Calculated properties

DFT (PBEsol) run on W2Fe3P in P63/mmc finished: theoretical density = 13.42 g/cm³, formation energy with respect to competing phases = 23 meV/atom, N(EF) = 1.27 per eV per atom